First-principles data

- K2PtC2 in P-3m1, uniaxial strain ε = +2% along [11-20]: PET-OMat-S (machine-learned potential) volume 25 Å³/atom
- ScGaN2 in P3m1: DFT-PBEsol volume 10 Å³/atom